First-principles data

crystal, theory, remark, reaction energy (each species adsorbed separately) [eV]
reaction Mo(C2H5)Cp2Cl* → MoCp2Cl* + C2H5* on Mo(110), RPBE//rev-vdW-DF2, this method puts whole depositions too far uphill, -0.66
reaction CH3C(C)CHC(C)CH3* + O* → CH3C(C)CHC(C)CH2* + OH* on the Ru(0001) surface, optB88-vdW//rev-vdW-DF2, not checked against measurements, 0.92